Simulation summary

r2SCAN+rVV10 run on NaGaCl4 [P212121] finished: formation enthalpy = -1.69 eV/atom
r2SCAN meta-GGA run on Ti2GaSi3 [Amm2] finished: formation enthalpy = -0.53 eV/atom
r2SCAN meta-GGA run on fluorite-type SrCl2 finished: formation enthalpy = -2.85 eV/atom [measured: formation enthalpy = -829 kJ/mol (298 K)]
r2SCAN meta-GGA run on Y6Ag5Tl [Cmmm] finished: formation enthalpy = -0.35 eV/atom
HSE06 hybrid DFT run on ZnBeO2 [I-42d] finished: formation enthalpy = -2.15 eV/atom
r2SCANh run on Be8Sn8BiAs12P3 [C2] finished: formation enthalpy = -0.23 eV/atom
r2SCAN+rVV10 run on Na12Cd7In [R-3] finished: formation enthalpy = -0.05 eV/atom
HSE06 hybrid DFT run on La2ZnNiO6 [P21/c] finished: formation enthalpy = -2.35 eV/atom
r2SCANh run on Ag2CdSiO4 [I-4] finished: formation enthalpy = -1.48 eV/atom
r2SCAN meta-GGA run on BaNi2Sn2 [C2/m] finished: formation enthalpy = -0.41 eV/atom
r2SCAN+rVV10 run on ZrTaS4 [P2/m] finished: formation enthalpy = -1.46 eV/atom
r2SCAN+D4 run on HfZrS6 [Pm] finished: formation enthalpy = -1.42 eV/atom